Computed values

At the r2SCAN+rVV10 level, lanthanum antimonide (LaSb2) [Cmce] shows an average Bader volume of La of 23.4 Å³ and an average Bader volume of Sb of 34.3 Å³.
At the r2SCAN+rVV10 level, Tl3PmDy2S6 [C2/m] shows an average Bader volume of Tl of 29.6 Å³, an average Bader volume of Pm of 18.3 Å³, an average Bader volume of Dy of 15.7 Å³ and an average Bader volume of S of 29.2 Å³.
At the DFT-r2SCAN level, the Ta-V-Fe compound TaVFe4 [F-43m] shows an average Bader volume of Ta of 15.3 Å³, an average Bader volume of V of 11.1 Å³ and an average Bader volume of Fe of 12.7 Å³.
According to DFT-r2SCAN, BaRh2In2 [Fddd] has an average Bader volume of Ba of 27.5 Å³, an average Bader volume of Rh of 24.7 Å³ and an average Bader volume of In of 23.5 Å³.
According to DFT-r2SCAN, nickel platinum silicide (Ni2Pt5Si) [Pbam] has an average Bader volume of Ni of 9.7 Å³, an average Bader volume of Pt of 16.7 Å³ and an average Bader volume of Si of 8.1 Å³.
According to DFT-r2SCAN, Ti6GeN [R-3m] has an average Bader volume of Ti of 14.2 Å³, an average Bader volume of Ge of 24.4 Å³ and an average Bader volume of N of 12.0 Å³.
According to r2SCAN+U+rVV10, calcium iron chloride (CaFe2Cl6) [C2/m] has an average Bader volume of Ca of 12.8 Å³, an average Bader volume of Fe of 11.0 Å³ and an average Bader volume of Cl of 29.5 Å³.
According to DFT-r2SCAN, the Nb-V-W-Mo compound Nb2VW2Mo4 [C2/m] has an average Bader volume of Nb of 15.3 Å³, an average Bader volume of V of 11.8 Å³, an average Bader volume of W of 17.7 Å³ and an average Bader volume of Mo of 16.4 Å³.
According to r2SCAN+rVV10, Rb2Y2PaSe6 [C2/m] has an average Bader volume of Rb of 29.3 Å³, an average Bader volume of Y of 15.3 Å³, an average Bader volume of Pa of 21.3 Å³ and an average Bader volume of Se of 39.4 Å³.
According to DFT-r2SCAN, Sc2Ni2Rh4C [I4/mmm] has an average Bader volume of Sc of 9.5 Å³, an average Bader volume of Ni of 12.3 Å³, an average Bader volume of Rh of 16.9 Å³ and an average Bader volume of C of 7.3 Å³.
According to r2SCAN+rVV10, C16H12CoN6S2 [C2/c] has an average Bader volume of Co of 9.2 Å³, an average Bader volume of C of 10.4 Å³, an average Bader volume of N of 16.8 Å³, an average Bader volume of H of 5.5 Å³ and an average Bader volume of S of 30.5 Å³.
At the DFT-r2SCAN level, Ni7AsP2 [I4/mmm] shows an average Bader volume of Ni of 10.6 Å³, an average Bader volume of As of 14.8 Å³ and an average Bader volume of P of 12.9 Å³.